Q: What does DFT-r2SCAN give for the recoil ejection of SiF from the surface of Si(111) with one Si-H bond per outermost atom, of which 0.9 per nm² are converted to Si-F (outward momentum normal to the surface imparted to the entire SiF moiety, attached via 3 Si–Si bonds with its Si lying 1.63 Å beneath the topmost atom, 1.15 nm² simulation cell, 0 K)?
A: The mean length of its Si-Si bonds to the surface (before the kick) is 2.35 Å, the Si-F bond length within the group (before the kick) is 1.63 Å and the net Bader charge on the group before the kick is -0.21 e.